Simulation summary

amorphous B46H29C15N10 at 2.484 g/cm³ by r2SCAN with HSE06's shift (remark: a learned potential made the glass; this method failed a lab check: refractive index) → n at 633 nm 2.792
amorphous Hf66Ta17Zr17 oxide by r2SCAN with HSE06's shift (remark: a learned potential made the glass) → calculated E_Tauc 5.09 eV, n at 633 nm 2.117
amorphous Si68B26P6 oxide by r2SCAN+rVV10 (remark: a learned potential made the glass) → material density 2.190 g cm⁻³, Young's modulus 53.6 GPa, average cation coordination number 3.73, average bond length 1.564 angstrom, energy of formation from the elements -2.81 eV/atom
(SiO2)0.598(B2O3)0.128(La2O3)0.091(TiO2)0.183 glass by DFT (r2SCAN) (remark: a learned potential made the glass) → zero-frequency dielectric constant 7.87
ZnO–In2O3 glass (88.9 mol% ZnO, 11.1 mol% In2O3) by DFT (r2SCAN) (remark: a learned potential made the glass) → zero-frequency dielectric constant 13.9
SiO1.71N0.19 glass by hybrid DFT (HSE06) (remark: a learned potential made the glass) → calculated bandgap with tail states 5.51 eV
amorphous Si48C24B17N11 at 2.307 g/cm³ by r2SCAN with HSE06's shift (remark: a learned potential made the glass; this method failed a lab check: refractive index) → n at 633 nm 3.131
In19Ge38Se43 glass (at.%) by r2SCAN+rVV10 (remark: a learned potential made the glass) → material density 5.282 g cm⁻³, Young's modulus 40.6 GPa, CN_avg 3.37, average bond length 2.590 angstrom, energy of formation from the elements -0.230 eV/atom
(ZrO2)0.509(La2O3)0.18(SiO2)0.248(Al2O3)0.062 glass by r2SCAN+rVV10 (remark: a learned potential made the glass) → material density 4.976 g cm⁻³, Young's modulus 101 GPa, average cation coordination number 5.92, average bond length 2.175 angstrom, energy of formation from the elements -3.54 eV/atom
amorphous Zn79In13Sn8 oxide by r2SCAN with HSE06's shift (remark: a learned potential made the glass) → n at 633 nm 2.112
amorphous Pb48Hf20Ge17Te15 oxide by DFT (r2SCAN) (remark: a learned potential made the glass) → zero-frequency dielectric constant 18.2
amorphous Sn50Zn30Zr20 oxide by r2SCAN+rVV10 (remark: a learned potential made the glass) → material density 6.152 g cm⁻³, Young's modulus 127 GPa, average cation coordination number 5.58, average bond length 2.070 angstrom, energy of formation from the elements -2.13 eV/atom